Crystal, Symmetry, System, Functional, Result
tetragonal Ta4W2TiAl, "P4/mmm, no. 123", 1/1 superlattice, r²SCAN, density of states within about 0.4 eV of the Fermi energy 0.841 states/eV per atom
orthorhombic Nb2CoIrNi8, "Pmn2_1, no. 31", 2/2 superlattice, PBEsol, density of states within about 0.4 eV of the Fermi energy 1.088 states/eV per atom; degree of spin polarisation around E_F -25.71 %; highest spin magnetic moment among all atomic sites 1.452 Bohr magnetons